DFT results

Compound, Symmetry, System, Method, Remark, Isotropic hyperfine coupling constant of ¹⁷⁷Hf [MHz], Axial part (A∥ − A_iso)/2 of the ¹⁷⁷Hf hyperfine tensor [MHz]
monoclinic HfO2, P21/c, "Nb on Hf's site next to a vacancy of O, charge -3, spin 1, on the O site with 3 Hf at a mean 2.08 Å, about C1 symmetry, nucleus: Hf with 6 O at 2.06 to 2.36 Å, 2.87 Å from the atom with the most spin", r²SCAN on HSE06 geometries, hardly checked against measurements for such a metal; the ground state is unsure; the isotropic part lacks core polarization, -2.66, 1.59